With r2SCAN + spin-orbit coupling, we obtain for ZrCl [R-3m] (crystal structure from r2SCAN) (remark: without dispersion, so weakly bound layers or chains may lie too far apart; the lattice has imaginary phonons at 295 K in one or more functionals) an average Fermi velocity of 2.10 ×10⁵ m/s.